DFT results

gaseous SiMe2Br2, name: dibromodimethylsilane by PBE0-D3(BJ)//ωB97X-D3(BJ) (remark: not checked against measurements) -> adiabatic ionization energy 9.55 eV, adiabatic electron affinity 0.37 eV, anion vertical detachment energy 2.29 eV
monoclinic (P21/c) Hf0.5Zr0.5O2 with Al on 6.25% of the cation sites, compensating vacancies on 1.56% of the O sites and uncompensated vacancies on 1.56% of the O sites, stress-free, one quasi-random Hf15Zr15Al2O62 cell by r2SCAN+rVV10 -> mean Bader charge of Al 2.59 e, mean Bader charge of Hf 2.72 e, mean Bader charge of Zr 2.60 e, mean Bader charge of O -1.37 e
gas-phase reaction B(OH)3 → B(OH)2 + OH by r2SCAN-D4//PBE0-D3(BJ) (remark: not checked against measurements) -> bond dissociation enthalpy at 298 K 589.1 kJ/mol
gas-phase reaction Rh(iPr-amd)(C2H4)2 → Rh(iPr-amd)(C2H4) + C2H4, iPr-amd: N,N'-diisopropylacetamidinato by CCSD(T)//PBE0-D3(BJ) (remark: not checked against measurements) -> bond dissociation enthalpy at 298 K 158.6 kJ/mol
gaseous Mo(EtCp)(NO)⁻, quartet, anion of: (ethylcyclopentadienyl)(nitrosyl)molybdenum by ωB97X-D3(BJ) -> Hirshfeld charge on the Mo atom 0.13 e, Hirshfeld charge on the ethylcyclopentadienyl ligand -0.49 e, Hirshfeld charge on the nitrosyl ligand -0.64 e, Hirshfeld spin population on the Mo atom 2.85, Hirshfeld spin population on the ethylcyclopentadienyl ligand 0.35, Hirshfeld spin population on the nitrosyl ligand -0.19
gaseous Bi(vinyl)2, name: divinylbismuth by binary-encounter-Bethe (BEB) theory on Hartree-Fock orbitals with an ωB97M-V threshold (remark: not checked against measurements) -> total electron-impact ionization cross section at 8 eV 0.246 Å², total electron-impact ionization cross section at 10 eV 0.782 Å², total electron-impact ionization cross section at 12 eV 1.98 Å², total electron-impact ionization cross section at 15 eV 3.98 Å², total electron-impact ionization cross section at 20 eV 7.10 Å², total electron-impact ionization cross section at 30 eV 11.4 Å²
a-InGaZnO4, Zn atom (bonded to 4 O; 3.40 Å from the defect) at interstitial H (charge -1; as H on metal; nearest metals Ga at 1.6 Å, Ga at 2.1 Å, Zn at 3.3 Å, In at 3.3 Å and Ga at 3.3 Å) by HSE06 on r2SCAN geometries (remark: such values missed their lab check; a learned potential made the glass; usually not the lowest form at this charge) -> quadrupole coupling C_Q of ⁶⁷Zn 29.5 MHz
Rh_6/TiO2(110) (rutile, clean surface), lowest flat-lying form by r2SCAN+rVV10 (remark: depends on the slab's thickness) -> shortest Rh-Rh distance within the cluster 2.52 Å, shortest distance to a surface O atom 2.03 Å, net Bader charge on the cluster 1.01 e, net Hirshfeld spin moment on the cluster 5.6 μB, adhesion energy against the free cluster frozen in this shape (positive if bound) 8.06 eV
aqueous reaction of NH3 with Si(NH2)2F–NHSiH3 (a molecular model of silicon nitride) to cleave the Si–N linkage, 3 further explicit waters, etchant at 1 mol/L, associative path by PBE0-D3(BJ)/SMD//B3LYP-D4 (remark: this method missed its lab check) -> Gibbs energy of the fourth intermediate relative to the separated reactants (adduct, 25 °C) 65.1 kJ/mol, Gibbs energy of the fifth transition state relative to the separated reactants (H transfer, 25 °C) 64.0 kJ/mol, Gibbs energy of the fifth intermediate relative to the separated reactants (adduct, 25 °C) 64.6 kJ/mol, Gibbs energy of the sixth transition state relative to the separated reactants (Si-N breaks, 25 °C) 74.0 kJ/mol, Gibbs energy of the product complex relative to the separated reactants (25 °C) 5.1 kJ/mol
beta-Si3N4, point defect Au_Si, charge +1, spin 1, about C1 symmetry, nucleus: N with 2 Si at 1.69 to 1.70 Å and 1 Au at 2.14 Å, 3.14 Å from the atom with the most spin by hybrid DFT (HSE06) -> principal ¹⁴N hyperfine value (smallest in size) 10.8 MHz, principal ¹⁴N hyperfine value (middle in size) 13.2 MHz, principal ¹⁴N hyperfine value (largest in size) 41.5 MHz, core-polarization part of the isotropic ¹⁴N hyperfine coupling -10.7 MHz
Te + Cl dissociation channel of the isolated TeCl molecule by ωB97M-V//ωB97X-D3(BJ) (remark: not checked against measurements) -> bond dissociation energy at 0 K 2.66 eV
SiC in P63mc, Al on C's site at the quadruple Shockley stacking fault (4,4) on (0001), 4H polytype, Zhdanov numbers counted towards the Si face, charge -1 by r2SCAN (VASP) (remark: not checked against measurements; uncertain by about 0.01 eV from the potential step across the fault) -> segregation energy (on the site nearest the fault plane, negative if bound, from the bulk's cubic site, from the side of the polar fault on which the guest's energy is lower) 0.125 eV, segregation energy (on the lowest site near the fault, negative if bound, from the bulk's cubic site, from the side of the polar fault on which the guest's energy is lower) 0.083 eV
La-doped AlN in the planar-constrained layered hexagonal phase (8.33% cation substitution, dopants sequentially filling neighboring (0001) planes), stress-free, Al44La4N48 cell by r2SCAN+rVV10 -> effective coordination number of Al 4.2, mean bond length of Al 1.949 Å, effective coordination number of La 4.7, mean bond length of La 2.273 Å, effective coordination number of N 4.0, mean bond length of N 1.949 Å
the gas-phase dissociation AsI3 → AsI2 + I by B2GP-PLYP-D3(BJ)//ωB97X-D3(BJ) (remark: not checked against measurements) -> bond dissociation energy at 0 K 1.89 eV
aluminum-doped tetragonal HfO2 (P42/nmc) with a dopant cation fraction of 12.5%, compensating oxygen vacancies at a site fraction of 3.12% and the dopants filling neighboring cation planes one by one along the polar phase's c direction, stress-free, Hf28Al4O62 cell by r2SCAN+rVV10 (remark: the tetragonal cell is distorted, and is tetragonal only on average) -> volume per cation site 32.83 Å³
O-vacancy defect in a-In-Ga-Zn-O of metal composition In:Ga:Zn = 3:1:1 (atomic), 168-atom sample no. 5, Fermi level at the conduction band minimum, against ½O2 by hybrid DFT (HSE06) (remark: a learned potential made the glass; not checked against measurements) -> formation energy at the most stable site (charge +2) 2.15 eV, formation energy at the most stable site (charge 0) 2.39 eV
rutile SnO2, point defect Mo_i by hybrid DFT (HSE06) (remark: a lower state may be missing; less sure for a partly filled d or f shell; the host's gap may be too narrow; the guest may have taken a host atom's site; this method missed its lab check) -> transition level above valence band (+5/+3) 1.25 eV, transition level below conduction band (+5/+3) 1.61 eV
gaseous As(SiMe3)Cl2, name: dichloro(trimethylsilyl)arsine by r2SCAN-D4//ωB97X-D3(BJ) (remark: not checked against measurements) -> vertical ionization energy 8.49 eV, adiabatic ionization energy 8.04 eV, adiabatic electron affinity 1.73 eV, anion vertical detachment energy 3.46 eV
clean Ta(110) surface, O atom (in CO; bonded to C, and to 3 Ta of the surface) of the adsorbed product of the step Ru(dmbd)(CO)3 → Ru(dmbd)(CO)2* + CO* (dmbd = 2,3-dimethylbutadiene), coverage 0.81 per nm² by PBEsol ΔSCF on r2SCAN+rVV10 geometries (remark: its lab check passed, but had no case like this; the product may have lower forms) -> core-level O 1s binding energy (from the Fermi level, calibrated to one measured line) 532.47 eV
zinc and zirconium co-doped GaN, hexagonal BN-like polymorph with planarity enforced, 12.5% and 12.5% of cation sites respectively, stress-free, one quasi-random Ga36Zn6Zr6N48 cell by DFT (r2SCAN) (remark: not checked against measurements) -> lattice constant a 3.369 Å, lattice constant c 4.764 Å
S on the Al site at the coincidence interface between Al3Sc(111) and Ti-terminated TiN(111), one solute atom per 0.87 nm², matched at 1:4 surface cells, rotated by 0°, TiN strained by -3.4% and -3.4% by DFT (r2SCAN) (remark: not checked against measurements; an idealized interface, with no sites tried inside the TiN) -> segregation energy from a substitutional site in bulk Al3Sc (negative if bound) (most stable site) -0.81 eV
gaseous AlC12H25N2, the monomer of Al2(C8H15N2)2(Et)4 (C8H15N2 has SMILES CCC(C)N=C1CCC[N-]1), from the crystal with space group P21/c, 2 formula units per primitive cell by rev-vdW-DF2 -> dipole moment 3.54 D
a-In-Ga-O (cation ratio In:Ga = 3:1), O atom (bonded to 3 In; 3.04 Å from the defect) at interstitial H (charge +1; as a hydroxyl; nearest metals In at 2.4 Å, Ga at 2.6 Å, In at 2.7 Å, In at 2.9 Å and Ga at 3.2 Å) by LAK on r2SCAN geometries (remark: such values missed their lab check; a learned potential made the glass) -> quadrupole coupling C_Q of ¹⁷O -3.74 MHz
gas-phase dissociation SnMeCl → SnMe + Cl by B2GP-PLYP-D3(BJ)//ωB97X-D3(BJ) (remark: not checked against measurements) -> bond dissociation energy at 0 K 3.97 eV
tetragonal LuAu4 in I4/m, tetragonal, r2SCAN structure by LAK + Boltzmann transport with a constant mean free path (remark: not checked against measurements) -> transverse orbital magnetoresistance Δρ/ρ (averaged over three axes, with field times mean free path at 100 T nm) 1.1 %, transverse orbital magnetoresistance Δρ/ρ (averaged over three axes, with field times mean free path at 1000 T nm) 33 %, longitudinal orbital magnetoresistance Δρ/ρ (averaged over three axes, with field times mean free path at 100 T nm) 0.78 %, longitudinal orbital magnetoresistance Δρ/ρ (averaged over three axes, with field times mean free path at 1000 T nm) 22 %
the reaction BH2Cl* → BH2* + Cl* on Ru(0001) by optB88-vdW//rev-vdW-DF2 (remark: the same calculation in rev-vdW-DF2 missed its lab check) -> activation barrier from the adsorbed reactant 0.29 eV, energy of the transition state relative to the gas-phase reactant -2.14 eV
NO adsorbed on Si-terminated ZrSi2(021) (axes c < a < b) by rev-vdW-DF2 (remark: the surface itself rearranges) -> zero-point energy change on adsorption 0.04 eV, net Bader charge on the adsorbate -2.16 e, work function change on adsorption (one adsorbate per 0.92 nm²) -0.14 eV, highest harmonic wavenumber of the adsorbate 633 cm-1
the gas-phase dissociative electron attachment e⁻ + ZrCl(OMe) → ZrCl + OCH3⁻ by B2GP-PLYP-D3(BJ)//ωB97X-D3(BJ) (remark: not checked against measurements; a ground state's spin is unsure) -> thermochemical threshold energy at 0 K 3.89 eV
SiO2(101) (α-cristobalite, 4.9 Si–CH3 nm⁻²), N atom (in C2H6N; bonded to 2 C, and to Si of the surface) of reacted Sn(NMe2)4 (split into C7H21N3Sn (with CH3 from the slab, with no bond to the surface) and C2H6N (on Si)), coverage 0.61 per nm² by r2SCAN on r2SCAN+rVV10 geometries (remark: other products may be lower) -> Bader charge of N (ground state) -1.58 e, Bader charge of N (with the core hole, counting its charge) -1.34 e, adsorbate's gain of Bader electrons with the core hole (which overstates the charge transfer) 0.16
monoclinic HfO2 in P21/c, As on O's site, charge 0, spin 1/2, on the O site with 3 Hf at a mean 2.08 Å, about C1 symmetry, nucleus: O with 3 Hf at 2.07 to 2.21 Å, 2.59 Å from the atom with the most spin by DD-PBE0 on HSE06 geometries (remark: this charge is never the stable one; the sign means little, as η is near 1) -> quadrupole coupling eQVzz/h of ¹⁷O -1.38 MHz
gas-phase dissociative ionization e⁻ + SnMe3(SiCl3) → SnMe3⁺ + SiCl3 + 2 e⁻ by r2SCAN-D4//ωB97X-D3(BJ) (remark: not checked against measurements) -> thermochemical threshold energy at 0 K 9.17 eV
Ge(111) with 100% of its topmost atoms present as Ge–H (one H each), loss peak (mostly the Ge-H stretch of GeH bonded to three Ge) in the infrared difference spectrum (after less before, reacting groups only, field normal to the surface, 20 cm-1 line width) of the step Ge-H* + HfCl4 → Ge-HfCl3* + HCl, 1.2 nm² cell by r2SCAN+rVV10 (remark: not checked against measurements; this method's intensities are noisy on Si and Ge, and weak ones by twofold or more; the product may have lower forms) -> infrared intensity lost (per cell, as that of one line of the same height) 28 km/mol